With DD-RSH-CAM, we obtain for Na on Al's site in α-AlF3 in R-3c (remark: this charge state isn't settled) a shortest Na–F separation, defect charge +3 of 2.07 angstrom, an off-center displacement of Na (charge state +3) of 0.85 angstrom, a shortest Na–F separation, defect charge +2 of 1.97 angstrom, an off-center displacement of Na (charge state +2) of 1.23 angstrom, a shortest Na–F separation, defect charge +1 of 1.96 angstrom and an off-center displacement of Na (charge state +1) of 0.72 angstrom. With DD-RSH-CAM, we obtain for a sodium interstitial in calcium fluoride (CaF2) in Fm-3m a shortest Na–F separation, defect charge +1 of 2.28 angstrom and a shortest Na–F separation, defect charge 0 of 2.28 angstrom.